Calculated properties

Calculations on an O atom (bonded to 2 In and 1 Ga; 2.46 Å from the defect) at interstitial H (charge +1; as a hydroxyl; nearest metals Zn at 2.4 Å, Ga at 2.5 Å, In at 2.8 Å, In at 2.9 Å and Zn at 2.9 Å) in amorphous-phase InGaZnO4 with r2SCAN (remark: not checked against measurements; a learned potential made the glass; includes a lasting rearrangement of the glass; without the cell's charged background, about 0.2 eV higher per unit of positive charge; with the core hole its sign may differ) yield an initial-state O 1s binding-energy shift (relative to its element's mean in the defect-free film) of -0.27 eV and an initial-state O 1s binding-energy shift (relative to the same atom without the defect) of -0.12 eV.
With r2SCAN, we obtain for an O atom (bonded to 3 In and 1 Zn; 2.79 Å from the defect) at interstitial H (charge -1; as H on metal; nearest metals Zn at 1.7 Å, Zn at 1.7 Å, Ga at 2.8 Å, Zn at 3.0 Å and In at 3.1 Å) in non-crystalline In–Ga–Zn oxide with [In]:[Ga]:[Zn] = 5:1:6 (remark: not checked against measurements; a learned potential made the glass; usually not the lowest form at this charge; without the cell's charged background, about 0.2 eV higher per unit of positive charge; with the core hole its sign may differ) an initial-state O 1s binding-energy shift (relative to its element's mean in the defect-free film) of 0.04 eV and an initial-state O 1s binding-energy shift (relative to the same atom without the defect) of -0.28 eV.
Calculations on an O atom (bonded to 1 In and 2 Ga; 4.00 Å from the defect) at an O vacancy holding one H (charge +1; as H on metal; the missing O was bonded to 2 In and 1 Ga; nearest metals In at 2.0 Å, In at 2.1 Å, Ga at 3.0 Å, In at 3.3 Å and Zn at 3.3 Å) in non-crystalline In–Ga–Zn oxide with [In]:[Ga]:[Zn] = 1:2:1 with r2SCAN (remark: not checked against measurements; a learned potential made the glass; without the cell's charged background, about 0.2 eV higher per unit of positive charge; with the core hole its sign may differ) yield an initial-state O 1s binding-energy shift (relative to its element's mean in the defect-free film) of 0.07 eV and an initial-state O 1s binding-energy shift (relative to the same atom without the defect) of 0.09 eV.
Calculations on an O atom (bonded to 2 Ga and 2 Zn; 2.76 Å from the defect) at an O vacancy holding two H (charge +2; as one H on metal and a hydroxyl; the missing O was bonded to 1 Ga and 3 Zn; nearest metals Ga at 1.7 Å, Zn at 2.0 Å, Zn at 2.1 Å, Zn at 2.4 Å and Ga at 3.3 Å) in non-crystalline In–Ga–Zn oxide with [In]:[Ga]:[Zn] = 1:3:6 with r2SCAN (remark: not checked against measurements; a learned potential made the glass; includes a lasting rearrangement of the glass; without the cell's charged background, about 0.2 eV higher per unit of positive charge; with the core hole its sign may differ) yield an initial-state O 1s binding-energy shift (relative to its element's mean in the defect-free film) of 0.72 eV and an initial-state O 1s binding-energy shift (relative to the same atom without the defect) of 0.00 eV.